Compound & Symmetry & Functional & Electronic density of states near the Fermi level (within about 0.4 eV) [states/eV per atom] \\
\hline
Ti3Ta2NbRu6 & P4mm, tetragonal & DFT (LDA) & 1.089 \\